Computed values

Ba2GeSe2S2 in P2_1/m by r2SCAN + spin-orbit coupling => valence spin splitting 0.00 meV, valence spin splitting coefficient α 0.00 eV Å, conduction spin splitting 0.00 meV, conduction spin splitting coefficient α 0.00 eV Å
KLu2F7 in Cmmm by r2SCAN + spin-orbit coupling => valence spin splitting 0.00 meV, valence spin splitting coefficient α 0.00 eV Å, conduction spin splitting 0.00 meV, conduction spin splitting coefficient α 0.00 eV Å
marcasite-type osmium ditelluride by r2SCAN + spin-orbit coupling => valence spin splitting 0.00 meV, valence spin splitting coefficient α 0.00 eV Å, conduction spin splitting 0.00 meV, conduction spin splitting coefficient α 0.00 eV Å
Ba2LaTaO6 in Fm-3m by r2SCAN + spin-orbit coupling => valence spin splitting 0.00 meV, valence spin splitting coefficient α 0.00 eV Å, conduction split off energy 0.22 eV, conduction spin splitting 0.00 meV, conduction spin splitting coefficient α 0.00 eV Å
NaSrNb2O6F in I-4m2 by r2SCAN + spin-orbit coupling => valence spin splitting 0.00 meV, conduction spin splitting 0.00 meV
Rb3NaCe2S6 in C2/m by r2SCAN + spin-orbit coupling => valence spin splitting 0.00 meV, valence spin splitting coefficient α 0.00 eV Å, conduction spin splitting 0.00 meV, conduction spin splitting coefficient α 0.00 eV Å
BaB2TeO6 in R-3 by r2SCAN + spin-orbit coupling => valence spin splitting 0.00 meV, valence spin splitting coefficient α 0.00 eV Å, conduction spin splitting 0.00 meV, conduction spin splitting coefficient α 0.00 eV Å
Ag7TaS6 in Pc by r2SCAN + spin-orbit coupling => valence spin splitting 12 meV, conduction spin splitting 0.00 meV
ordered W0.5Mo0.5Se0.5S1.5 in P-6m2 by r2SCAN + spin-orbit coupling => valence spin splitting 0.00 meV, conduction spin splitting 3 meV
dicalcium stannide in Pnma by r2SCAN + spin-orbit coupling => valence spin splitting 0.00 meV, valence spin splitting coefficient α 0.00 eV Å, conduction spin splitting 0.00 meV, conduction spin splitting coefficient α 0.00 eV Å
MgH2 in Pbca by r2SCAN + spin-orbit coupling => valence spin splitting 0.00 meV, valence spin splitting coefficient α 0.00 eV Å, conduction spin splitting 0.00 meV, conduction spin splitting coefficient α 0.00 eV Å
CsTlSiSe2S in C2/m by r2SCAN + spin-orbit coupling => valence spin splitting 0.00 meV, valence spin splitting coefficient α 0.00 eV Å, conduction spin splitting 0.00 meV, conduction spin splitting coefficient α 0.00 eV Å
SrGa2Br6 in R3 by r2SCAN + spin-orbit coupling => valence spin splitting 20 meV, conduction spin splitting 0.00 meV
SrBiGaO4 in Cmcm by r2SCAN + spin-orbit coupling => valence spin splitting 0.00 meV, valence spin splitting coefficient α 0.00 eV Å, conduction spin splitting 0.00 meV, conduction spin splitting coefficient α 0.00 eV Å
BiP5O14 in Pnma by r2SCAN + spin-orbit coupling => valence spin splitting 0.00 meV, valence spin splitting coefficient α 0.00 eV Å, conduction spin splitting 0.00 meV, conduction spin splitting coefficient α 0.00 eV Å
KAu(SO4)2 in P-1 by r2SCAN + spin-orbit coupling => valence spin splitting 0.00 meV, valence spin splitting coefficient α 0.00 eV Å, conduction spin splitting 0.00 meV, conduction spin splitting coefficient α 0.00 eV Å
Rb3B6O10Br in R3m by r2SCAN + spin-orbit coupling => valence spin splitting 44 meV, conduction spin splitting 0.00 meV
NaBiPd2F8 in I422 by r2SCAN + spin-orbit coupling => valence spin splitting 0.00 meV, conduction spin splitting 22 meV, conduction spin splitting coefficient α 0.21 eV Å
barium aluminate in P2_12_12_1 by r2SCAN + spin-orbit coupling => valence spin splitting 0.00 meV, conduction spin splitting 0.00 meV
potassium pentafluoroantimonate(III) in P2_1/c by r2SCAN + spin-orbit coupling => valence spin splitting 0.00 meV, valence spin splitting coefficient α 0.00 eV Å, conduction spin splitting 0.00 meV, conduction spin splitting coefficient α 0.00 eV Å
LaCeN2I in P2_1/m by r2SCAN + spin-orbit coupling => valence spin splitting 0.00 meV, valence spin splitting coefficient α 0.00 eV Å, conduction spin splitting 0.00 meV, conduction spin splitting coefficient α 0.00 eV Å
PdAu2F6 in P-1 by r2SCAN + spin-orbit coupling => valence spin splitting 0.00 meV, valence spin splitting coefficient α 0.00 eV Å, conduction spin splitting 0.00 meV, conduction spin splitting coefficient α 0.00 eV Å
ordered BaHf0.5Ti0.5S3 in R-3m by r2SCAN + spin-orbit coupling => valence spin splitting 0.00 meV, valence spin splitting coefficient α 0.00 eV Å, conduction spin splitting 0.00 meV, conduction spin splitting coefficient α 0.00 eV Å
skutterudite Sn3Ir2Te3 in R-3 by r2SCAN + spin-orbit coupling => valence spin splitting 0.00 meV, valence spin splitting coefficient α 0.00 eV Å, conduction spin splitting 0.00 meV, conduction spin splitting coefficient α 0.00 eV Å
Th2SbON in I-4m2 by r2SCAN + spin-orbit coupling => valence spin splitting 0.00 meV, conduction spin splitting 0.00 meV
Ag4BiF7 in C2/m by r2SCAN + spin-orbit coupling => valence spin splitting 0.00 meV, valence spin splitting coefficient α 0.00 eV Å, conduction spin splitting 0.00 meV, conduction spin splitting coefficient α 0.00 eV Å
Na4Zr5O12 in P-3m1 by r2SCAN + spin-orbit coupling => valence spin splitting 0.00 meV, valence spin splitting coefficient α 0.00 eV Å, conduction spin splitting 0.00 meV, conduction spin splitting coefficient α 0.00 eV Å
Rb3ZrSe3 in C2/m by r2SCAN + spin-orbit coupling => valence spin splitting 0.00 meV, valence spin splitting coefficient α 0.00 eV Å, conduction spin splitting 0.00 meV, conduction spin splitting coefficient α 0.00 eV Å
silver hexaselenohypodiphosphate in P2_12_12_1 by r2SCAN + spin-orbit coupling => valence spin splitting 4 meV, conduction spin splitting 5 meV, conduction spin splitting coefficient α 0.17 eV Å
KBrO2F2 in Cmcm by r2SCAN + spin-orbit coupling => valence spin splitting 0.00 meV, valence spin splitting coefficient α 0.00 eV Å, conduction spin splitting 0.00 meV, conduction spin splitting coefficient α 0.00 eV Å
KSrBP2O8 in Cc by r2SCAN + spin-orbit coupling => valence spin splitting 0.00 meV, conduction spin splitting 0.00 meV
KPb2YBr8 in P2/m by r2SCAN + spin-orbit coupling => valence spin splitting 0.00 meV, valence spin splitting coefficient α 0.00 eV Å, conduction spin splitting 0.00 meV, conduction spin splitting coefficient α 0.00 eV Å